First-principles data

Task: estimate the DFT-PBEsol result for delta-AuSn [P6$_3$/mmc] (under biaxial strain of +1.6% in the (11-20) plane).
Answer: density of states within about 0.2 eV of the Fermi energy 0.339 states/eV per atom, mean Fermi speed 11.30 10⁵ m/s, Drude ħω_p (rms average over x, y and z) 7.324 eV, ρ × λ (directional average) 11.00 10⁻¹⁶ Ω m², strain-induced change in total energy 3.392 meV per atom and average in-plane stress (tensile positive) 1.491 GPa

Task: estimate the DFT (LDA) result for Mo$_2$Ta [I4/mmm].
Answer: density of states within about 0.2 eV of the Fermi energy 0.422 states/eV per atom and mean Fermi speed 8.249 10⁵ m/s

Q: What does DFT-PBEsol give for CdHf$_2$ [I4/mmm] (lattice parameters set to Hf$_2$Cu values)?
A: The density of states within about 0.2 eV of the Fermi energy is 0.742 states/eV per atom and the mean Fermi speed is 4.125 10⁵ m/s.

Task: estimate the DFT-PBEsol result for hcp technetium.
Answer: density of states within about 0.2 eV of the Fermi energy 0.970 states/eV per atom, mean Fermi speed 5.174 10⁵ m/s, modulus of rigidity (Hill average) 153.9 GPa, isotropic Young's modulus in the Voigt–Reuss–Hill (VRH) scheme 399.5 GPa, elastic stiffness c11 534.6 GPa and elastic stiffness c12 245.9 GPa
Measurements on it find a shear modulus of 124 GPa (hcp, polycrystal, 78 K) and a Young's modulus of 322 GPa (hcp, polycrystal, 298 K).

Q: What does DFT (LDA) give for L10 PdZn [P4/mmm]?
A: The density of states within about 0.2 eV of the Fermi energy is 0.207 states/eV per atom, the mean Fermi speed is 11.13 10⁵ m/s, the modulus of rigidity (Hill average) is 61.13 GPa, the isotropic Young's modulus in the Voigt–Reuss–Hill (VRH) scheme is 165.7 GPa, the elastic stiffness c11 is 274.4 GPa and the elastic stiffness c12 is 125.0 GPa.

Q: What does LDA (VWN) give for elemental gallium [Cmce] (shear strain of +3.6% between the [010] and [001] directions)?
A: The density of states within about 0.2 eV of the Fermi energy is 0.214 states/eV per atom and the mean Fermi speed is 7.743 10⁵ m/s.

Task: estimate the vdW-DF-C09 result for Al$_3$N$_2$P [P3m1].
Answer: density of states within about 0.2 eV of the Fermi energy 0.120 states/eV per atom

Q: What does AM05 give for YGa2 [P6/mmm] (+1.2% biaxial strain in the (0001) plane)?
A: The density of states within about 0.2 eV of the Fermi energy is 0.483 states/eV per atom, the mean Fermi speed is 5.765 10⁵ m/s and the average in-plane stress (tensile positive) is 1.796 GPa.

Task: estimate the DFT-PBE result for C$_3$NbTaV [I4mm] (lattice parameters set to TiTaNbC$_3$ values).
Answer: density of states within about 0.2 eV of the Fermi energy 0.442 states/eV per atom

Q: What does TPSS give for TaIrRh2 [P4/mmm]?
A: The density of states within about 0.2 eV of the Fermi energy is 0.447 states/eV per atom and the mean Fermi speed is 5.667 10⁵ m/s.

Q: What does revPBE give for CGe$_3$ [P-4m2]?
A: The density of states within about 0.2 eV of the Fermi energy is 0.108 states/eV per atom, the modulus of rigidity (Hill average) is 58.23 GPa, the isotropic Young's modulus in the Voigt–Reuss–Hill (VRH) scheme is 141.0 GPa, the elastic stiffness c11 is 149.2 GPa, the elastic stiffness c12 is 41.66 GPa and the elastic stiffness c13 is 48.69 GPa.

Q: What does DFT-PBEsol give for B2 RuAl [Pm-3m] (at 2.5 GPa)?
A: The density of states within about 0.2 eV of the Fermi energy is 0.766 states/eV per atom, the mean Fermi speed is 5.745 10⁵ m/s, the Drude ħω_p (rms average over x, y and z) is 7.938 eV and the ρ × λ (directional average) is 5.491 10⁻¹⁶ Ω m².

Q: What does DFT-PBEsol give for shandite-type Ni$_3$S$_2$Sn$_2$ [R-3m] (pressure: 2.5 GPa)?
A: The density of states within about 0.2 eV of the Fermi energy is 0.498 states/eV per atom.

Q: What does DFT-PBE give for fluorite-type AuGa$_2$ (lattice parameters set to AuAl$_2$ values)?
A: The density of states within about 0.2 eV of the Fermi energy is 0.285 states/eV per atom and the mean Fermi speed is 11.41 10⁵ m/s.

Q: What does WC give for Mo$_2$RuW [Fm-3m] (lattice parameters set to NbWMo$_2$ values)?
A: The density of states within about 0.2 eV of the Fermi energy is 1.327 states/eV per atom and the mean Fermi speed is 3.477 10⁵ m/s.

Task: estimate the DFT-PBEsol result for MoP [P-6m2] (at 4 GPa).
Answer: density of states within about 0.2 eV of the Fermi energy 0.370 states/eV per atom, mean Fermi speed 6.496 10⁵ m/s, Drude ħω_p (rms average over x, y and z) 5.648 eV, in-plane Drude plasma frequency 5.342 eV, Drude plasma energy ħω_p along the c axis 6.214 eV and ρ × λ (directional average) 10.94 10⁻¹⁶ Ω m²

Q: What does DFT-r2SCAN give for Hf2Ge [I4/mcm] (+2.4% biaxial strain in the (001) plane) (remark: doubtful: the k-mesh, or the interpolation on it, may be too coarse)?
A: The density of states within about 0.2 eV of the Fermi energy is 0.286 states/eV per atom.

Task: estimate the DFT (LDA) result for D022 titanium trialuminide (pressure: 6 GPa).
Answer: density of states within about 0.2 eV of the Fermi energy 0.418 states/eV per atom and mean Fermi speed 4.680 10⁵ m/s

Q: What does DFT-PBEsol give for AuCu3-type ScIn3 [Pm-3m]?
A: The density of states within about 0.2 eV of the Fermi energy is 0.491 states/eV per atom, the modulus of rigidity (Hill average) is 26.85 GPa, the isotropic Young's modulus in the Voigt–Reuss–Hill (VRH) scheme is 70.86 GPa, the elastic stiffness c11 is 102.4 GPa, the elastic stiffness c12 is 46.88 GPa and the elastic stiffness c44 is 26.28 GPa.

Q: What does DFT-PBE give for In$_3$Pd$_2$ [P-3m1]?
A: The density of states within about 0.2 eV of the Fermi energy is 0.285 states/eV per atom.

Q: What does WC give for hexagonal titanium diboride (-4.5% biaxial strain in (0001), no Poisson relaxation)?
A: The density of states within about 0.2 eV of the Fermi energy is 0.114 states/eV per atom, the strain-induced change in total energy is 86.53 meV per atom and the average in-plane stress (tensile positive) is -40.14 GPa.

Q: What does DFT-PBE give for vanadium monophosphide [P6$_3$/mmc] (lattice parameters set to TiP values)?
A: The density of states within about 0.2 eV of the Fermi energy is 1.187 states/eV per atom.

Q: What does DFT-r2SCAN give for face-centered cubic palladium (shear strain of +1.12% between the [110] and [001] directions)?
A: The density of states within about 0.2 eV of the Fermi energy is 2.040 states/eV per atom, the mean Fermi speed is 2.926 10⁵ m/s, the Drude ħω_p (rms average over x, y and z) is 7.305 eV, the ρ × λ (directional average) is 4.438 10⁻¹⁶ Ω m², the strain-induced change in total energy is 0.336 meV per atom and the shearing stress (τ) is 0.692 GPa.
When unstrained Pd (Fm-3m) is measured, the plasma energy is 6.5 eV (crystalline, Drude range up to 0.16 eV, damping 0.16 eV, optical).

Task: estimate the WC result for calcium subnitride [R-3m] (pressure: 2 GPa).
Answer: density of states within about 0.2 eV of the Fermi energy 0.309 states/eV per atom and mean Fermi speed 4.429 10⁵ m/s

Task: estimate the DFT (LDA) result for MoNW [R3m].
Answer: density of states within about 0.2 eV of the Fermi energy 0.537 states/eV per atom and mean Fermi speed 4.181 10⁵ m/s

Q: What does DFT-PBE give for Pt2Al3 [P-3m1] (+1% uniaxial strain along [0001])?
A: The density of states within about 0.2 eV of the Fermi energy is 0.175 states/eV per atom, the strain-induced change in total energy is 1.267 meV per atom and the uniaxial stress (+ tensile, − compressive) is 2.507 GPa.

Q: What does DFT-PBEsol give for CaGaO [P4/nmm] (lattice parameters set to CaGaN values)?
A: The density of states within about 0.2 eV of the Fermi energy is 0.268 states/eV per atom, the Drude ħω_p (rms average over x, y and z) is 6.867 eV, the in-plane Drude plasma frequency is 8.094 eV, the Drude plasma energy ħω_p along the c axis is 3.226 eV, the ρ × λ (directional average) is 12.13 10⁻¹⁶ Ω m² and the basal-plane ρλ is 9.409 10⁻¹⁶ Ω m².

Task: estimate the DFT-PBEsol result for GaTi$_2$ [P6$_3$/mmc] (under biaxial strain of -3% in the (0001) plane).
Answer: density of states within about 0.2 eV of the Fermi energy 1.002 states/eV per atom, Drude ħω_p (rms average over x, y and z) 3.570 eV, in-plane Drude plasma frequency 3.097 eV, Drude plasma energy ħω_p along the c axis 4.364 eV, ρ × λ (directional average) 11.09 10⁻¹⁶ Ω m² and basal-plane ρλ 13.86 10⁻¹⁶ Ω m²

Task: estimate the DFT-PBEsol result for Y2C [R-3m] (+4.5% biaxial strain in the (0001) plane).
Answer: density of states within about 0.2 eV of the Fermi energy 1.089 states/eV per atom, mean Fermi speed 1.881 10⁵ m/s, Drude ħω_p (rms average over x, y and z) 2.117 eV, in-plane Drude plasma frequency 2.384 eV, Drude plasma energy ħω_p along the c axis 1.442 eV and ρ × λ (directional average) 19.42 10⁻¹⁶ Ω m²

Q: What does DFT (LDA) give for hcp metallic silver?
A: The density of states within about 0.2 eV of the Fermi energy is 0.269 states/eV per atom, the mean Fermi speed is 13.68 10⁵ m/s, the Drude ħω_p (rms average over x, y and z) is 9.349 eV, the in-plane Drude plasma frequency is 9.359 eV, the Drude plasma energy ħω_p along the c axis is 9.331 eV and the ρ × λ (directional average) is 7.938 10⁻¹⁶ Ω m².
In the lab, Ag (Fm-3m) shows a plasma energy of 8.88 eV (Drude fit to reflectance), a plasma energy of 9.2 eV (Drude fit with constant interband permittivity) and a plasma energy of 9 eV.

Task: estimate the DFT-r2SCAN result for Co$_3$Ta [Pm-3m] (lattice parameters set to TaIr$_3$ values).
Answer: density of states within about 0.2 eV of the Fermi energy 1.700 states/eV per atom, mean Fermi speed 2.028 10⁵ m/s, spin polarisation of the electronic states near the Fermi level -5.19 % and largest on-site spin moment 1.614 Bohr magnetons

Task: estimate the DFT-PBEsol result for C$_2$NTaTi$_2$ [P-3m1].
Answer: density of states within about 0.2 eV of the Fermi energy 0.342 states/eV per atom, modulus of rigidity (Hill average) 214.4 GPa, isotropic Young's modulus in the Voigt–Reuss–Hill (VRH) scheme 519.4 GPa, elastic stiffness c11 582.0 GPa, elastic stiffness c12 152.5 GPa and elastic stiffness c13 170.8 GPa